DFT results

With PBEsol+SOC, we obtain for titanium ditelluride in R-3m a root-mean-square Fermi velocity of 0.48 ×10⁶ m/s, a logarithmic average phonon frequency ω_log of 12 meV, an α²F(ω)/ω-weighted RMS phonon energy of 16 meV, an EPC constant λ × second moment of the phonon energy ⟨ω²⟩ of 120 meV², a phonon energy at which the cumulative electron-phonon coupling λ(ω) reaches half its total of 15 meV and a highest phonon energy ħω_max of 35 meV.

Calculations on LaSn2 in Cmmm with PBEsol+SOC yield a root-mean-square Fermi velocity of 0.57 ×10⁶ m/s, a logarithmic average phonon frequency ω_log of 8.6 meV, an α²F(ω)/ω-weighted RMS phonon energy of 11 meV, an EPC constant λ × second moment of the phonon energy ⟨ω²⟩ of 62 meV², a phonon energy at which the cumulative electron-phonon coupling λ(ω) reaches half its total of 8.9 meV and a highest phonon energy ħω_max of 20 meV.

Calculations on α-Si4Zr5 with DFT-r2SCAN yield a root-mean-square Fermi velocity of 0.26 ×10⁶ m/s, a logarithmic average phonon frequency ω_log of 22 meV, an α²F(ω)/ω-weighted RMS phonon energy of 26 meV, an EPC constant λ × second moment of the phonon energy ⟨ω²⟩ of 240 meV², a phonon energy at which the cumulative electron-phonon coupling λ(ω) reaches half its total of 20 meV and a highest phonon energy ħω_max of 50 meV.

Calculations on In2La3Mg in P-3m1 with DFT-r2SCAN yield a root-mean-square Fermi velocity of 0.26 ×10⁶ m/s, a logarithmic average phonon frequency ω_log of 7.3 meV, an α²F(ω)/ω-weighted RMS phonon energy of 11 meV, an EPC constant λ × second moment of the phonon energy ⟨ω²⟩ of 52 meV², a phonon energy at which the cumulative electron-phonon coupling λ(ω) reaches half its total of 7.7 meV and a highest phonon energy ħω_max of 24 meV.

With DFT-r2SCAN, we obtain for GaRhTh in P-62m a root-mean-square Fermi velocity of 0.39 ×10⁶ m/s, a logarithmic average phonon frequency ω_log of 12 meV, an α²F(ω)/ω-weighted RMS phonon energy of 13 meV, an EPC constant λ × second moment of the phonon energy ⟨ω²⟩ of 80 meV², a phonon energy at which the cumulative electron-phonon coupling λ(ω) reaches half its total of 12 meV and a highest phonon energy ħω_max of 26 meV.

Calculations on hexagonal tantalum disilicide with DFT-r2SCAN yield a root-mean-square Fermi velocity of 0.50 ×10⁶ m/s, a logarithmic average phonon frequency ω_log of 24 meV, an α²F(ω)/ω-weighted RMS phonon energy of 29 meV, an EPC constant λ × second moment of the phonon energy ⟨ω²⟩ of 320 meV², a phonon energy at which the cumulative electron-phonon coupling λ(ω) reaches half its total of 20 meV and a highest phonon energy ħω_max of 52 meV.

Calculations on Ba2Ga7Sn in P-4m2 with PBEsol+SOC yield a root-mean-square Fermi velocity of 0.92 ×10⁶ m/s, a logarithmic average phonon frequency ω_log of 11 meV, an α²F(ω)/ω-weighted RMS phonon energy of 14 meV, an EPC constant λ × second moment of the phonon energy ⟨ω²⟩ of 78 meV², a phonon energy at which the cumulative electron-phonon coupling λ(ω) reaches half its total of 11 meV and a highest phonon energy ħω_max of 26 meV.

Calculations on C15 CaPt2 in Fd-3m with DFT-r2SCAN yield a root-mean-square Fermi velocity of 0.49 ×10⁶ m/s, a logarithmic average phonon frequency ω_log of 11 meV, an α²F(ω)/ω-weighted RMS phonon energy of 13 meV, an EPC constant λ × second moment of the phonon energy ⟨ω²⟩ of 79 meV², a phonon energy at which the cumulative electron-phonon coupling λ(ω) reaches half its total of 9.9 meV and a highest phonon energy ħω_max of 28 meV.